ZrVSe4 (Pc), (001)-plane biaxial strain: -0.8%; DFT (LDA); density of states N(E) averaged over approximately EF ± 0.4 eV: 0.383 states/eV per atom; spin polarization near the Fermi level: 68.56 %; maximum site-projected spin moment: 1.454 Bohr magnetons; E_strain: 1.086 meV per atom; average of the two in-plane principal stresses (tension taken as positive): -1.036 GPa
InCuO (Cmme); SCAN; density of states N(E) averaged over approximately EF ± 0.4 eV: 0.158 states/eV per atom
ordered W0.5Mo0.5Si2 (Cmme); SCAN; density of states N(E) averaged over approximately EF ± 0.4 eV: 0.088 states/eV per atom
NbMoSi4 (Cmme); DFT (LDA); density of states N(E) averaged over approximately EF ± 0.4 eV: 0.279 states/eV per atom
LiCrNbO4 (P4322); DFT (LDA); density of states N(E) averaged over approximately EF ± 0.4 eV: 0.333 states/eV per atom; spin polarization near the Fermi level: 19.46 %; maximum site-projected spin moment: 2.900 Bohr magnetons
Ru3RhCo2Al6 (Cm); DFT-PBE (remark: doubtful); density of states N(E) averaged over approximately EF ± 0.4 eV: 0.460 states/eV per atom
Hf2ZrV2S10 (R3m); DFT-PBE (remark: doubtful: the average over energy may be far from the value at the Fermi level itself, and can even change the other way); density of states N(E) averaged over approximately EF ± 0.4 eV: 0.362 states/eV per atom
TaSTe (F-43m); DFT-r2SCAN (remark: doubtful: the average over energy may be far from the value at the Fermi level itself, and can even change the other way); density of states N(E) averaged over approximately EF ± 0.4 eV: 0.641 states/eV per atom